Simulation summary

Q: What does LDA give for Sc2Ru6C in Fm-3m?
A: The calculated energy band gap is 0.00 eV.

Q: What does PBEsol give for orthorhombic Ti2Mo2CN in Imm2 ((100)-plane biaxial strain: -4.5%)?
A: The calculated energy band gap is 0.00 eV.

Task: estimate the OFR2 result for 1T-hafnium(IV) telluride (+0.8% axial strain in the [11-20] direction).
Answer: calculated energy band gap 0.00 eV

Task: estimate the r2SCAN result for rhombohedral IrCo2CuGa4 in R-3m.
Answer: calculated energy band gap 0.00 eV

Task: estimate the PBEsol+DMFT result for cubic Au2CoSn in Fm-3m (remark: not the ground state).
Answer: calculated energy band gap 0.00 eV

Task: estimate the HSEsol result for Nb4AlGeC2 in P-6m2.
Answer: calculated energy band gap 0.00 eV

Task: estimate the HSE06 result for Co2SSe in I-42d.
Answer: calculated energy band gap 0.00 eV

Task: estimate the HSE06 result for Hg6ZnCd5Se4Te8 in Fmm2.
Answer: calculated energy band gap 0.50 eV

Task: estimate the HSE06+D3 result for Zn3SiS2F6 in P-3m1.
Answer: calculated energy band gap 4.75 eV

Q: What does r²SCAN+rVV10 give for monoclinic ordered MoSe0.25Te1.75 in Pm?
A: The calculated energy band gap is 0.81 eV.

In the lab, Rh (Fm-3m) shows a band gap of 0 eV (a metal, no gap).
Q: What does PBEsol+DMFT give for cubic Rh (elemental rhodium) in Im-3m?
A: The calculated energy band gap is 0.00 eV.

Q: What does r2SCAN give for orthorhombic SrPd2In in Pmma ((001)-plane biaxial strain: +1%)?
A: The calculated energy band gap is 0.00 eV.